Calculated properties

r²SCAN+rVV10 gives the reaction O-AlCl2* + H2 → O-AlHCl* + HCl (co-reactant's ligand exchange; following O-H* + AlCl3 → O-AlCl2* + HCl; the grafted Al is bonded to one O and one OH of the surface) on α-cristobalite SiO₂(101) with a single-silanol density of 4.9 nm⁻² (computational cell spanning 1.63 nm^2) an E_HOMO − E_vac of the slab after the reaction step with any gaseous product removed of -7.91 eV, a lowest unoccupied energy level of the product slab with respect to vacuum, without any gaseous by-product of -1.80 eV and a change in outward dipole moment per cell from the pre-reaction to the post-reaction surface (any gaseous product removed) of 0.12 e Å.